{"formula": "a shorted capacitor of wurtzite ZnO (0001) between C-ended TaC(111) electrodes", "case": "8 cation planes thick, rock-salt TaC strained to fit the film, abrupt single-domain model, planes counted from the interface that the polarization points away from", "xc": "r2SCAN+rVV10", "remark": "not checked against measurements", "out-of-plane polar off-centering of cations relative to anions in cation plane 7 [angstrom]": 0.66, "out-of-plane polar off-centering of cations relative to anions in cation plane 8 [angstrom]": 0.70}
{"formula": "Ru", "sg": "P63/mmc", "case": "S migration by the interstitial mechanism", "xc": "RPBE on rescaled r2SCAN geometries", "remark": "not checked against measurements; the small cell strains the interstitial, raising its energy; the small cell strains the saddle, raising its energy", "diffusion barrier in the (001) plane without zero-point correction [eV]": 0.88, "migration energy Em within the (001) plane including r2SCAN ZPE [eV]": 0.86}
{"formula": "amorphous indium gallium zinc oxide with an atomic ratio of In:Ga:Zn = 4:1:1", "case": "In atom (bonded to 5 O; 2.89 Å from the defect) at an O vacancy holding two H (charge 0; as two H on metals; the missing O was bonded to 3 In; nearest metals In at 2.1 Å, In at 2.2 Å, In at 2.2 Å, In at 3.0 Å and In at 3.4 Å)", "xc": "HSE06 on r2SCAN geometries", "remark": "such values missed their lab check, which had only other elements; a learned potential made the glass", "C_Q(¹¹⁵In) [MHz]": -155}
{"formula": "V_O + 2 H near the a-Al2O3/a-SiO2 interface", "case": "5.2 Å into the amorphous Al2O3 from interface 1", "xc": "HISS", "remark": "one site in one model; includes a wider rearrangement of the stack; the same calculation in HSE06 missed its lab check", "Et − Ev (+2/0), a-Al2O3 [eV]": 4.94}
{"formula": "short-circuited Ru(0001)/ZrO2(111)/Ru(0001) capacitor with a polar Pca2_1 film", "case": "6 cation planes thick, hcp Ru strained to fit the film, abrupt single-domain model, polarization counted from cubic fluorite, with 1/2 O removed and 1/2 F added for each outermost cation at its top interface, polarized toward the top interface, at the interface that the polarization points away from", "xc": "r2SCAN+rVV10", "remark": "not checked against measurements", "interfacial O–Ru contact density (O in the film, Ru in the electrode) [per nm²]": 10.9, "minimum O(film)–Ru(electrode) interatomic distance d_min [angstrom]": 1.98, "mean contact distance d(O_film–Ru_electrode) [angstrom]": 2.17, "interfacial Zr–Ru contact density (Zr in the film, Ru in the electrode) [per nm²]": 32.8, "minimum Zr(film)–Ru(electrode) interatomic distance d_min [angstrom]": 2.95, "mean contact distance d(Zr_film–Ru_electrode) [angstrom]": 3.44}
{"formula": "titanium", "sg": "P6_3/mmc, No. 194", "case": "free-standing (0001) slab, 3.01 nm thick,, 13 atomic layers", "xc": "PBEsol on rescaled r2SCAN geometries", "remark": "functionals differ widely on its moments", "Fermi-level DOS per atom [states/(eV atom)]": 1.13}
{"formula": "SiHI2* on N(CH3)2-precovered Si-terminated t-MoSi2(112) (4.0 N(CH3)2 per nm²)", "case": "1.24 nm² cell", "xc": "RPBE//rev-vdW-DF2", "remark": "the same calculation in rev-vdW-DF2 missed its lab check on clean surfaces; the surface itself rearranges", "formation energy relative to HI(g), SiH4(g) and H2(g) [eV]": 0.41}
{"formula": "amorphous Ga-Zn-O with Ga:Zn = 1:2", "case": "O atom (bonded to 2 Ga and 2 Zn; 3.93 Å from the defect) at interstitial H (charge -1; as H on metal; nearest metals Zn at 1.7 Å, Zn at 1.7 Å, Zn at 2.6 Å, Ga at 2.7 Å and Zn at 2.7 Å)", "xc": "HSE06 on r2SCAN geometries", "remark": "such values missed their lab check; a learned potential made the glass; usually not the lowest form at this charge", "oxygen-17 quadrupolar coupling C_Q [MHz]": 3.17}
{"formula": "β-silicon nitride", "case": "vacancy–H complex (v_Si–H_i), net spin 1 μB at charge -2 and 0 μB at charge -3", "xc": "r2SCAN", "remark": "one charge is never the lowest (negative U); from an extrapolated curve; such barriers missed their lab check, and real ones can be far lower", "classical hole-capture energy barrier from the crossing of the configuration-coordinate curves, initial charge -3 [eV]": 1.21}
{"formula": "wurtzite-structure BeO with 4.17% of its cation sites occupied by Zn", "case": "stress-free, one quasi-random Be46Zn2O48 cell, uniform polarization reversal through the layered hexagonal structure", "xc": "LDA", "remark": "not checked against measurements", "ΔEsw (switching barrier) [meV per formula unit]": 326.2, "energy difference between the reversed and initial states at fixed dopant positions [meV per formula unit]": 0.0}
{"formula": "Si substituting for Al at the coincidence interface of Al3Sc(111) with Si-terminated 3C-SiC(111)", "case": "one solute atom per 1.16 nm², matched at 4:13 surface cells, rotated by 13.9°, SiC strained by 4.1% and 4.1%", "xc": "RPBE", "remark": "the same calculation in r2SCAN missed its lab check; an idealized interface, with no sites tried inside the SiC; the conductor would break within itself first; includes a transfer of charge that parted faces wouldn't have", "Rice-Wang change in work of separation per solute atom, solute on the SiC fracture surface (negative if embrittling) [eV]": 0.25}
{"formula": "a 3-atom Nb cluster on Mo(110), with half a layer of O in threefold hollows (2×1)", "case": "lowest form found, including any reaction with the surface", "xc": "r2SCAN+rVV10", "remark": "this method missed its lab check; it reacts with the surface, and a lower structure may well be missing", "energy gain per atom on clustering of isolated adatoms (positive if clustering is favourable) [eV]": 1.33, "formation energy per metal atom (reference: bulk metal) [eV]": -0.06, "Eb/n relative to isolated gas-phase atoms (positive = bound) [eV]": 6.82}
{"formula": "anatase titanium dioxide", "sg": "I4_1/amd, No. 141", "case": "N–N complex (N_O–N_O), charge +1, spin 1/2, about Cs symmetry, nucleus: N with 1 N at 1.31 Å and 3 Ti at 2.05 to 2.23 Å, part of the defect and with the most spin", "xc": "DD-PBE0 on HSE06 geometries", "remark": "this charge is never the stable one", "isotropic ¹⁴N hfcc [MHz]": 8.23, "dipolar hyperfine coupling T of ¹⁴N (A∥ = A_iso + 2T) [MHz]": 17.8, "¹⁴N quadrupole coupling constant e²qQ/h [MHz]": -2.21, "net unpaired spin inside the atomic Voronoi polyhedron [electrons]": 0.361}
{"formula": "Cl on O's site in amorphous In-Ga-Zn oxide (In:Ga:Zn = 3:1:1)", "case": "at an O site originally bonded to In at 2.06 Å, In at 2.06 Å, In at 2.17 Å, Fermi level at the conduction band minimum, against ½Cl2 and ½O2", "xc": "DD-PBE0", "remark": "a learned potential made the glass; not checked against measurements; one site in one model", "E^f (q = +1) [eV]": 1.09}
{"formula": "breaking of the Si-N bond by HF2⁻(aq) in SiN_x modeled as the cluster SiF3-N(SiH3)2", "case": "no further explicit waters, etchant at 1 mol/L, associative path", "xc": "r2SCAN-D4/SMD//B3LYP-D4", "remark": "this method missed its lab check; the change with temperature is unreliable; with so few waters the barrier may be far off; ωB97M-V's Si-N barriers are far below those from measured etch rates", "lg(k/s⁻¹) per bond from Eyring theory at 80 °C and c(etchant) = 1 mol/L": 6.3}
{"formula": "ligand substitution in water (C4H4O5²⁻ + [Ce(H2O)8]³⁺ ⇌ [Ce(C4H4O5)(H2O)6]⁺ + 2 H2O)", "case": "ligand, in any protonation state: L-malate", "xc": "ωB97M-V/SMD//B3LYP-D4 with 12 explicit outer waters", "remark": "this method missed its lab check; the method's mean absolute error on like measurements is 2.5 log units", "base-10 logarithm of the binding constant K at 25 °C": 10.3, "standard Gibbs free energy of reaction at 25 °C [kJ mol⁻¹]": -58.7}